{"compound": "lithium chromium titanium oxide (LiCrTiO4)", "space_group": "Imma", "method": "PBEsol+DMFT at 600 K", "magnetic ions' share of the states at the poorer edge of the gap by DMFT, taken as 0 if there is no gap or a wide band sets it [%]": 26, "mean lasting moment of the Cr atoms by DMFT [μB]": 2.9}
{"compound": "Cd3Mn2O5", "space_group": "C2/m", "method": "PBEsol+DMFT at 600 K", "magnetic ions' share of the states at the poorer edge of the gap by DMFT, taken as 0 if there is no gap or a wide band sets it [%]": 0.0, "mean lasting moment of the Mn atoms by DMFT [μB]": 4.9}
{"compound": "Co5Ga3", "space_group": "Pbam", "system": "double counting: fixed, kelvin: 600", "method": "PBEsol+DMFT at 600 K with a fixed double counting", "magnetic ions' share of the states at the poorer edge of the gap by DMFT, taken as 0 if there is no gap or a wide band sets it [%]": 0.0}
{"compound": "Ac2NiAlO6", "space_group": "I4/mmm", "system": "u: 12.0, double counting: following, kelvin: 600", "method": "PBEsol+DMFT at 600 K with U = 12 eV", "magnetic ions' share of the states at the poorer edge of the gap by DMFT, taken as 0 if there is no gap or a wide band sets it [%]": 0.0}